{"formula": "intermetallic Mg3La2Pd2", "sg": "C2/m", "xc": "PBEsol", "bulk modulus B_0 [GPa]": 62}